pristine W(110), H2 adsorbed on a full inhibitor layer of HCOOH (bound by HCOOH → CHO2* + ½ H2; 7.4 per nm²), slab cell with a surface area of 1.48 nm² by transition-state theory on optB88-vdW//r²SCAN+rVV10 (remark: r2SCAN+rVV10 missed its lab check on layers' densities and losses) → log10[k_des,mol (s⁻¹)] at 250 °C 13.0, log10[k_des,mol (s⁻¹)] at 350 °C 13.0, log10[k_des,mol (s⁻¹)] at 450 °C 13.0